First-principles data

PdBaAs2 (space group Cmcm) | MVS | density of states within about 0.2 eV of the Fermi level: 0.342 states/eV per atom
RuMoW (space group P4/nmm), lattice fixed to that of NbMoRu | LDA | density of states within about 0.2 eV of the Fermi level: 0.744 states/eV per atom